DFT results

r2SCAN+rVV10 gives the band of the bend of OH bonded to Hf and Si (one mode per cell) at the reacting site before the step O-HfCl3* + tBuOH → O-HfCl2(OtBu)* + HCl (earlier: HfCl4 binds at O-H and loses Cl as HCl) on α-cristobalite SiO2(101) surface with 4.9 single silanol groups per nm² (1.6 nm² per periodic cell) (remark: not checked against measurements) an infrared intensity (per cell, field normal to the surface) of 110 km/mol.